First-principles data

Cr$_{3}$C$_{2}$(001)/SiB$_{3}$(100) stack by r²SCAN+rVV10 with HSE06 band edges (remark: this method failed a lab check: a barrier's change between two metals on one substrate) → n-type Schottky barrier height 1.12 eV, p-type Schottky barrier height 1.07 eV
Au(100)/NaMgAs(001) stack by r²SCAN+rVV10 with HSE06 band edges (remark: this method failed a lab check: a barrier's change between two metals on one substrate) → n-type Schottky barrier height 0.528 eV, p-type Schottky barrier height 1.23 eV